Computed values

intermetallic W₂Ru₂Cu₃Ni (#69); MACE-MPA-0 (machine-learned potential); transverse speed of sound in a polycrystal 2.581 km/s; elastic Debye temperature 364.8 K
intermetallic TaSn₂ (#70), (100) face, 8.4-Å-thick slab; r²SCAN; surface energy 1.4 J/m2